Simulation summary

Crystal & Space group & Case & Functional & Result \\
\hline
Ca5Pb4Al & P4/mmm & at 1 GPa & DFT-r2SCAN & electronic density of states near the Fermi level (within about 0.2 eV) 0.354 states/eV per atom \\
Au$_{2}$Pd$_{2}$AgNi & P3m1 & in the unit cell of NiAgPd$_{2}$In$_{2}$ & SCAN+rVV10 & electronic density of states near the Fermi level (within about 0.2 eV) 0.839 states/eV per atom; DOS spin polarization near E$_{F}$ -74.29 %; maximum atom-resolved spin moment 0.755 μB \\